We ran r²SCAN on an O atom (neighbours Zn at 1.93 Å (which has 4 O), In at 2.13 Å (6 O), In at 2.20 Å (5 O); 2.59 Å from the defect) at interstitial H (charge -1; as H on metal; nearest metals In at 1.9 Å, In at 2.1 Å, Zn at 2.7 Å, Zn at 2.9 Å and In at 3.1 Å) in amorphous In-Ga-Zn-O (In:Ga:Zn = 5:1:6) (remark: such values missed their lab check; a learned potential made the glass; usually not the lowest form at this charge) and found that its oxygen-17 quadrupolar coupling C_Q is 2.38 MHz and its EFG asymmetry parameter η is 0.44.